Calculated properties

At the DD-r2SCAN level, a nearest-neighbor Sn_Si–N_Si pair in elemental silicon-I (in its lowest form at each charge) shows a defect relaxation volume in charge state -1 at EF = E_VBM of -12.9 Å³, a ΔV_rel (q = -1, EF = EC) of -10.2 Å³, a strain derivative of the defect formation energy, dE_f/dε, for biaxial tension in the (001) plane, q = -1, EF at the VBM of 101 meV/%, a dE_f/dε for uniaxial stress ∥ [110] (ε > 0 in tension, q = -1, EF = E_VBM, min. over orientations) of -18 meV/% and a max ∂E_form/∂ε for [110] uniaxial stress, tension positive, maximum taken over orientations, charge state q = -1, εF = VBM of 113 meV/%.

At the HSE06 hybrid DFT level, the Ir_In defect in bixbyite indium sesquioxide (in its lowest form at each charge) (remark: not checked against measurements) shows a defect relaxation volume in charge state +2 at EF = E_VBM of -3.2 Å³ and a ΔV_rel (q = +2, EF = EC) of 8.6 Å³.

According to r2SCAN meta-GGA, interstitial Li in zinc-blende GaP (space group F-43m) (in the lowest form on its migration path) (remark: not checked against measurements) has a defect relaxation volume in charge state +1 at EF = E_VBM of 8.8 Å³ and a ΔV_rel (q = +1, EF = EC) of 5.7 Å³.

At the r2SCAN (VASP) level, La on Al's site at the intrinsic stacking fault on (111) in Al (space group Fm-3m) shows a V_rel (far from the fault) of 27.1 Å³.

At the r2SCAN meta-GGA level, Zr on Al's site in θ-CuAl2 (space group I4/mcm) (remark: not checked against measurements) shows a relaxation volume ΔV_rel of 7.8 Å³, a formation energy sensitivity to equibiaxial tensile strain in the (001) plane, ∂E_form/∂ε of 43 meV/% and a dE_f/dε (uniaxial stress ∥ [100], tensile ε > 0) of 14 meV/%.

According to HSE06 hybrid DFT, Ge on Si's site in Si2N2O (space group Cmc21) (in its lowest form at each charge) (remark: not checked against measurements) has a relaxation volume of the defect with charge 0 of 4.3 Å³, a dE_f/dε for biaxial strain in the (001) plane, tension positive, q = 0 of -65 meV/% and a dE_f/dε (uniaxial stress ∥ [100], tensile ε > 0, q = 0) of -28 meV/%.

According to HSE06 hybrid DFT, a nearest-neighbor B_C–B_C pair in 3C-carborundum (in its lowest form at each charge) (remark: not checked against measurements) has a relaxation volume of the defect with charge 0 of 8.4 Å³, a min. slope of formation energy vs. (001) biaxial tensile strain across orientational variants of the defect, charge 0 of -241 meV/%, a maximum dE_f/dε over defect orientations for biaxial tensile strain in the (001) plane, charge state 0 of 0 meV/%, a strain derivative of the defect formation energy for uniaxial stress along [110] (tensile strain positive), charge state 0, minimum over defect orientations of -133 meV/% and a strain derivative of the defect formation energy for uniaxial stress along [110] (tensile strain positive), charge state 0, maximum over defect orientations of 133 meV/%.

At the r2SCAN meta-GGA level, O at a vacancy trap on the Ti sublattice of titanium disilicide (TiSi2) (space group Cmcm, No. 63) (O next to 3 Si) (remark: rough, from a coarse k-mesh) shows a relaxation volume ΔV_rel of 1.7 Å³.

According to HSE06 hybrid DFT, the Re_C defect in carbon (C) (space group Fd-3m, No. 227) (in its lowest form at each charge) has a relaxation volume of the defect with charge 0 of 14.3 Å³, a min. slope of formation energy vs. (001) biaxial tensile strain across orientational variants of the defect, charge 0 of -768 meV/%, a maximum dE_f/dε over defect orientations for biaxial tensile strain in the (001) plane, charge state 0 of -686 meV/%, a strain derivative of the defect formation energy for uniaxial stress along [110] (tensile strain positive), charge state 0, minimum over defect orientations of -380 meV/% and a strain derivative of the defect formation energy for uniaxial stress along [110] (tensile strain positive), charge state 0, maximum over defect orientations of -340 meV/%.

According to HSE06 hybrid DFT, a nearest-neighbor H_i–Cl_O pair in dicopper oxide (Cu2O) (space group Pn-3m, No. 224) (in its lowest form at each charge) (remark: not checked against measurements) has a defect relaxation volume in charge state -1 at EF = E_VBM of 1.5 Å³ and a ΔV_rel (q = -1, EF = EC) of -2.3 Å³.

According to r2SCAN meta-GGA, C_i diffusion in purple gold (AuAl2) (space group Fm-3m, No. 225) (at the highest saddle for diffusion in three dimensions, C next to 2 Al and 1 Au) (remark: rough, from a coarse k-mesh) has a relaxation volume ΔV_rel of 9.9 Å³.

At the r2SCAN meta-GGA level, interstitial Cl in PdAl (space group P213) (remark: a host atom left its site as it relaxed) shows a relaxation volume in a 216-site supercell of 28.5 Å³ and a nearest defect atom–Al distance of 2.19 Å.

At the HSE06 hybrid DFT level, interstitial Al in zinc-blende GaAs (space group F-43m) (in the lowest form on its migration path) (remark: the same calculation in r2SCAN missed its lab check) shows a defect relaxation volume in charge state +3 at EF = E_VBM of 25.9 Å³ and a ΔV_rel (q = +3, EF = EC) of 82.1 Å³.

According to r2SCAN meta-GGA, the v_Sc defect in C-type scandium(III) oxide (in its lowest form at each charge) (remark: not checked against measurements) has a relaxation volume of the defect with charge 0 of 3.5 Å³.

At the r2SCAN meta-GGA level, the Fe_Ga defect in α-gallium(III) nitride (in its lowest form at each charge) (remark: not checked against measurements) shows a relaxation volume of the defect with charge 0 of 0.9 Å³, a dE_f/dε for biaxial strain in the (001) plane, tension positive, q = 0 of -19 meV/% and a dE_f/dε (uniaxial stress ∥ [100], tensile ε > 0, q = 0) of -7 meV/%.

At the RPBE level, the Si_Ti defect in rock-salt titanium monocarbide (remark: not checked against measurements) shows a relaxation volume ΔV_rel of -3.1 Å³, a formation energy sensitivity to equibiaxial tensile strain in the (001) plane, ∂E_form/∂ε of 69 meV/% and a dE_f/dε (uniaxial stress ∥ [100], tensile ε > 0) of 28 meV/%.

At the r2SCAN meta-GGA level, the Si_Al defect in titanium trialuminide (Al3Ti) (space group I4/mmm, No. 139) (the 2b Al site, D022 structure) shows a relaxation volume in a 256-site supercell of -3.7 Å³, a nearest defect atom–Ti distance of 2.61 Å and a Bader charge of the Si defect atom of -1.42 e.

At the r2SCAN meta-GGA level, Ir on Ru's site in Ru (space group P63/mmc) shows a relaxation volume in a 216-site supercell of 0.7 Å³, a nearest defect atom–Ru distance of 2.65 Å and a Bader charge of the Ir defect atom of -0.43 e.

At the HSE06 hybrid DFT level, the Cd_Si defect in beta-trisilicon tetranitride (in its lowest form at each charge) (remark: the spin is unsure; not checked against measurements) shows a relaxation volume of the defect with charge 0 of 15.7 Å³.

According to r2SCAN meta-GGA, the Si_Sc defect in scandium trialuminide (Al3Sc) (space group Pm-3m, No. 221) has a relaxation volume in a 216-site supercell of -1.5 Å³, a nearest defect atom–Al distance of 2.68 Å, a displacement of the Si defect atom from its site center of 0.27 Å and a Bader charge of the Si defect atom of -1.40 e.

At the r2SCAN meta-GGA level, La on Zr's site in monoclinic ZrO2 (space group P21/c) (in its lowest form at each charge) (remark: not checked against measurements) shows a defect relaxation volume in charge state -1 at EF = E_VBM of 13.9 Å³, a ΔV_rel (q = -1, EF = EC) of 13.8 Å³, a strain derivative of the defect formation energy, dE_f/dε, for biaxial tension in the (001) plane, q = -1, EF at the VBM of -263 meV/% and a dE^f/dε under [100] uniaxial tension, charge state -1, EF = EV of -102 meV/%.

According to r2SCAN meta-GGA, the Cl_i defect in AlAu (space group P2_1/m, No. 11) (cell with β = 92°) (remark: a host atom left its site as it relaxed; may depend on the cell's size) has a relaxation volume in a 240-site supercell of 33.1 Å³, a nearest defect atom–Al distance of 2.16 Å and a Bader charge of the Cl defect atom of -0.75 e.

According to HSE06 hybrid DFT, a nearest-neighbor v_O–C_O pair in monoclinic gallia (in its lowest form at each charge) (remark: not checked against measurements) has a relaxation volume of the defect with charge 0 of 10.4 Å³, a dE_f/dε for biaxial strain in the (001) plane, tension positive, q = 0 of -173 meV/% and a dE_f/dε (uniaxial stress ∥ [100], tensile ε > 0, q = 0) of -74 meV/%.

At the r2SCAN meta-GGA level, a nearest-neighbor O_i–B_Ge pair in zinc-blende Si0.5Ge0.5 (space group F-43m, No. 216) (an ordered alloy, in its lowest form at each charge) (remark: not checked against measurements) shows a defect relaxation volume in charge state -1 at EF = E_VBM of -4.7 Å³, a ΔV_rel (q = -1, EF = EC) of -1.9 Å³, a strain derivative of the defect formation energy, dE_f/dε, for biaxial tension in the (001) plane, q = -1, EF at the VBM of 32 meV/%, a dE_f/dε for uniaxial stress ∥ [110] (ε > 0 in tension, q = -1, EF = E_VBM, min. over orientations) of -40 meV/% and a max ∂E_form/∂ε for [110] uniaxial stress, tension positive, maximum taken over orientations, charge state q = -1, εF = VBM of 71 meV/%.